DFT (PBEsol) run on ScIn2GaN4 [C2/m], (010) in-plane biaxial strain of +3%, no out-of-plane cell relaxation finished: lowest q = 0 optical phonon frequency ν_opt (minus sign if imaginary) = -95.04 cm^-1
DFT (r2SCAN) run on ZrTiPbN2 [Cmcm] finished: lowest q = 0 optical phonon frequency ν_opt (minus sign if imaginary) = -31.28 cm^-1